Computed values

| compound | space group | case | theory | remark | result | experimental value |
|---|---|---|---|---|---|---|
| rhombohedral NiFe₅ | #166 | (11-20) surface plane, 3.9-Å-thick slab | MACE-MPA-0 (machine-learned potential) | - | surface energy σ 1.21 J/m² | - |
| CoNiGeSi | Pmc21 | - | PET-OMat-S (machine-learned potential) | - | ΔHf -0.37 eV atom⁻¹ | - |
| Ce3ZrO8 | Pm-3m | - | PBE | - | me* 6.24 m_0 | - |
| tetragonal TaTiBa₂O₆ | #123 | neutral O vacancy (next to 1 Ta and 1 Ti), periodic cell with 30 atoms | PBE | - | near-Fermi-level density of states (DOS, window half-width ≈ 0.4 eV) 0.307 states/eV per atom | - |
| MgZn4Te5 | Cm | neutral Zn vacancy (site 3 of 4), 30-atom cell, from the pure elements | PET-OMat-S (machine-learned potential) | - | formation energy E_f 2.22 eV | - |
| tetragonal gallium bismuthide | #129 | (100) surface plane, 9.3-Å-thick slab | MS2 | doubtful: it includes the strain energy of another functional's geometry | surface energy σ 0.53 J/m² | - |
| spinel Rh₂MgO₄ | #227 | neutral O vacancy, periodic cell with 28 atoms | LDA | - | theoretical largest spacing between adjacent energy levels near the Fermi level 0.673 eV; theoretical electronic gap between occupied and empty levels 0.673 eV | - |
| Ni3Fe | I4/mmm | (100) surface, 7.0 Å film | r2SCAN | - | net magnetic moment μ 1.29 μB/atom | - |
| δ′-niobium nitride | #194 | (11-20) surface plane, 6.0-Å-thick slab | PBE | - | surface energy σ 2.50 J/m² | - |
| cubic Al₁₂W | #204 | neutral interstitial Al, 26-atom supercell, Al-rich conditions | PET-OMAD-S (machine-learned potential) | - | formation energy E_f 2.07 eV | - |
| LaIrSi3 | I4mm | neutral Si vacancy (5-fold site), 45-atom cell, from the pure elements | r2SCAN+D3(BJ) | - | formation energy E_f 2.12 eV | - |
| bcc iron | #229 | (110) surface plane, 9.8-Å-thick slab | PBE | - | work function φ 4.60 eV | work function 5.05 eV (bcc, single crystal, (110) face) |
| Na3VO4 | I-42m | Sn substituting for V, 1 in 4 | r2SCAN | - | substitution energy 7.36 eV | - |
| trigonal ZnCd₃S₂Se₂ | #156 | Ga-on-Zn substitution, 1 of 4 replaced | r2SCAN | - | lattice constant a 4.179 angstrom; cell length c 13.70 angstrom; mean dopant–neighbour distance over the 4 closest atoms 2.559 angstrom; volumetric strain based on volume per atom 1.110 % | - |
| orthorhombic SnHfS₄ | #74 | (110) surface plane, 10.2-Å-thick slab | r2SCAN | - | ionization energy 6.46 eV | - |
| Sr3CaZn2N4 | Amm2 | - | PW91 | doubtful: it includes the strain energy of another functional's geometry | E_mix (ref. Ca₂ZnN₂ and Sr₂ZnN₂, both I4/mmm) 18.73 meV per atom | - |